First-principles data

## tetragonal Al2Pt2Ba (space group P4/nmm), point defect Pt_i⁰, 30-atom supercell
r2SCAN meta-GGA results
D(E) averaged from about 0.4 eV below to about 0.4 eV above E_F: 0.480 states/eV per atom

## monoclinic Al6Ag5 (space group C2/m)
SG4 results
D(E) averaged from about 0.4 eV below to about 0.4 eV above E_F: 0.297 states/eV per atom

## trigonal Pb2ScBa3O9 (space group P-3m1), point defect V_Ba⁰ (site 2 of 2), 30-atom supercell
DFT-LDA results
D(E) averaged from about 0.4 eV below to about 0.4 eV above E_F: 0.861 states/eV per atom

## Pd5Ag (space group C2/m)
r2SCAN meta-GGA results
D(E) averaged from about 0.4 eV below to about 0.4 eV above E_F: 1.404 states/eV per atom
G_Hill: 40.39 GPa
Hill Young's modulus E_H: 112.2 GPa
Hill-averaged Poisson ratio: 0.389
v_L (polycrystal): 4.376 km s⁻¹
speed of sound (shear waves, polycrystal): 1.867 km s⁻¹

## tetragonal ordered PtNi2Al2.75Ga0.25 (space group I4/mmm)
WC results
D(E) averaged from about 0.4 eV below to about 0.4 eV above E_F: 0.405 states/eV per atom

## cubic ZrSc3O (space group Pm-3m), point defect V_Zr⁰, 40-atom supercell
GGA-PBEsol results
D(E) averaged from about 0.4 eV below to about 0.4 eV above E_F: 1.157 states/eV per atom

## YAg7Al5 (space group C2), neutral Ag vacancy (next to 5 Ag, 5 Al and 2 Y), 26-atom cell
DFT-LDA results
D(E) averaged from about 0.4 eV below to about 0.4 eV above E_F: 0.330 states/eV per atom

## monoclinic Ga6CuPd5 (space group C2/m), point defect V_Pd⁰ (site 2 of 3), 36-atom supercell
r2SCAN+SOC results
D(E) averaged from about 0.4 eV below to about 0.4 eV above E_F: 0.285 states/eV per atom

## orthorhombic Ni2YbP2 (space group Fmmm)
GAM results
D(E) averaged from about 0.4 eV below to about 0.4 eV above E_F: 0.436 states/eV per atom

## monoclinic AgMo7 (space group C2/m), point defect Zn_Ag, sublattice concentration 1/4
WC results
D(E) averaged from about 0.4 eV below to about 0.4 eV above E_F: 0.726 states/eV per atom

## V2Te3, point defect Bi_Te (site 1 of 3) in a sheet, 8.33% Bi substitution
GGA-PBEsol results
D(E) averaged from about 0.4 eV below to about 0.4 eV above E_F: 0.619 states/eV per atom

## tetragonal Zn4Cu3Ti (space group P4/mmm), point defect V_Zn⁰, 32-atom supercell
GGA-PBEsol results
D(E) averaged from about 0.4 eV below to about 0.4 eV above E_F: 0.530 states/eV per atom

## rhombohedral Rh3ScSi7 (space group R-3c)
r2SCAN+D3(BJ) results
D(E) averaged from about 0.4 eV below to about 0.4 eV above E_F: 0.192 states/eV per atom

## tetragonal Ir2TaZr (space group P4/mmm), point defect V_Ir⁰, 32-atom supercell
HSE06 hybrid DFT results
D(E) averaged from about 0.4 eV below to about 0.4 eV above E_F: 0.520 states/eV per atom

## rhombohedral Co7Nb3Ta3 (space group R3m)
rev-vdW-DF2 results
D(E) averaged from about 0.4 eV below to about 0.4 eV above E_F: 1.214 states/eV per atom

## tetragonal InZn3Ag4Sr2 (space group P-4m2), point defect V_Zn⁰ (4-fold site), 30-atom supercell
r2SCAN+SOC results
D(E) averaged from about 0.4 eV below to about 0.4 eV above E_F: 0.449 states/eV per atom